First-principles data

crystal	symmetry	system	functional	calculated smallest direct gap [eV]
Mo4S3Se5	P3m1	-1.6% biaxial strain in the (0001) plane	PBE0@PBE	2.608
WMoSe2Te2	P-6m2	-	DFT (LDA)	0.537